DFT results

[HSE06] barium gadolinium cobalt oxide (BaGd2CoO5) (Immm), Ni at the Co position (Ni_Co), 1 of 4 replaced: net spin magnetisation per cell = 67 μB, largest atomic spin magnetic moment = 6.932 μB
[GGA-PBEsol] LiN3 (C2/m), Mg substituting for Li, 1 in 12 (remark: doubtful): net spin magnetisation per cell = 0.328 μB, largest atomic spin magnetic moment = 0.015 μB
[GGA-PBEsol] beta-PbO2, Sc at the Pb position (Sc_Pb), 1 of 8 replaced (remark: doubtful): net spin magnetisation per cell = 0.263 μB, largest atomic spin magnetic moment = 0.044 μB
[GGA-PBEsol] magnesium cadmium sulfide (Mg2Cd3S5) (R3m), neutral vacant Mg site (Va_Mg) (site 1 of 2), supercell size: 30 atoms (remark: doubtful: the moment doesn't fit the electron count, so bands are partly filled on this k-mesh): net spin magnetisation per cell = 1.75 μB, largest atomic spin magnetic moment = 0.291 μB
[rVV10] zirconium tin sulfide (Zr2Sn3S10) (P-3m1), In at the Sn position (In_Sn) (site 2 of 2), 1 of 9 replaced: net spin magnetisation per cell = 0.943 μB, largest atomic spin magnetic moment = 0.108 μB
[LDA] MgY2GeO6 (R-3), neutral vacant Mg site (Va_Mg), supercell size: 40 atoms: net spin magnetisation per cell = 2 μB, largest atomic spin magnetic moment = 0.150 μB
[EV93] calcium palladium fluoride (CaPdF5) (C2/c), O at the F position (O_F) (site 1 of 3), 10% O substitution: net spin magnetisation per cell = 1 μB, largest atomic spin magnetic moment = 0.650 μB
[r²SCAN] FeRh4AuGa2 (P4/mmm), neutral Ga vacancy (next to 4 Au and 8 Rh), 32-atom cell (remark: doubtful): net spin magnetisation per cell = 20.43 μB
[LDA] intermetallic Fe8Al (I4/mmm), neutral Al-on-Fe antisite (Al_Fe) (next to 2 Al and 12 Fe), supercell size: 27 atoms (remark: doubtful): net spin magnetisation per cell = 49.67 μB
[r²SCAN] ZnMnSiO5 (P-1), Fe at the Mn position (Fe_Mn) (site 1 of 2), 1 of 4 replaced (remark: not the ground state): net spin magnetisation per cell = 13 μB, largest atomic spin magnetic moment = 3.195 μB
[r²SCAN] Sr2MnAsO6 (I4/m), neutral Mn vacancy, 40-atom cell: net spin magnetisation per cell = 9 μB, largest atomic spin magnetic moment = 2.670 μB
[WC] Bi2Ge3O9 (P63/m), Mn at the Bi position (Mn_Bi), 1 of 4 replaced: net spin magnetisation per cell = 4 μB, largest atomic spin magnetic moment = 3.475 μB
[SCAN+rVV10] Cu2CoSnSe4 (I-42m), Pb substituting for Cu, 1 in 8 (remark: doubtful): net spin magnetisation per cell = 0.093 μB, largest atomic spin magnetic moment = 2.280 μB
[HLE17] Ba2OFAt (C2/m), neutral vacant Ba site (Va_Ba) (3-fold site), supercell size: 30 atoms: net spin magnetisation per cell = 2 μB, largest atomic spin magnetic moment = 0.496 μB
[BEEF-vdW] Na2MnZrSe4 (P2/m), neutral Zr interstitial, 32-atom cell (remark: not the ground state): net spin magnetisation per cell = 16.1 μB, largest atomic spin magnetic moment = 4.303 μB
[LDA] LaMn2BSi2 (P4/mmm), N at the B position (N_B), 1 of 4 replaced (remark: doubtful: the result may owe much to the strain of another method's geometry): net spin magnetisation per cell = 18.68 μB, largest atomic spin magnetic moment = 2.845 μB
[r2SCAN+D3(BJ)] Hg3ZrSe2Cl6 (P21/c), neutral Hg vacancy (site 1 of 2), 24-atom cell: net spin magnetisation per cell = 2 μB, largest atomic spin magnetic moment = 0.602 μB
[GGA-PBEsol] Li4Ca3Si2N6 (C2/m), C substituting for N (4-fold site), 1 in 12: net spin magnetisation per cell = 1 μB, largest atomic spin magnetic moment = 0.316 μB
[GGA-PBEsol] lanthanum vanadium oxide (LaVO4) (I41/a), Cl at the O position (Cl_O), 3.12% Cl substitution: net spin magnetisation per cell = 1 μB, largest atomic spin magnetic moment = 0.625 μB
[GGA-PBEsol] tetragonal WO3 (P4/ncc), Mg at the W position (Mg_W), 1 of 8 replaced (remark: doubtful: the moment doesn't fit the electron count, so bands are partly filled on this k-mesh): net spin magnetisation per cell = 3.006 μB, largest atomic spin magnetic moment = 0.877 μB
[r2SCAN+D3(BJ)-ATM] titanium platinum oxide (TiPtO4) (I41md), P at the O position (P_O) (next to 2 Pt and 1 Ti), 1 of 24 replaced: net spin magnetisation per cell = 1 μB, largest atomic spin magnetic moment = 0.369 μB
[r2SCAN+D3(BJ)-ATM] MgLa2GeO6 (R-3), Hf at the Mg position (Hf_Mg), 1 of 4 replaced (remark: doubtful: the moment doesn't fit the electron count, so bands are partly filled on this k-mesh): net spin magnetisation per cell = 1.852 μB, largest atomic spin magnetic moment = 0.343 μB
[LDA] indium aluminum antimonide (InAl5Sb6) (Pm), neutral vacant Sb site (Va_Sb) (site 6 of 6), supercell size: 48 atoms (remark: doubtful): net spin magnetisation per cell = 0.238 μB, largest atomic spin magnetic moment = 0.061 μB
[DSH] barium uranium silver sulfide (Ba3UAgS6) (R-3c), Pa at the U position (Pa_U), 1 of 4 replaced: net spin magnetisation per cell = 3 μB, largest atomic spin magnetic moment = 1.286 μB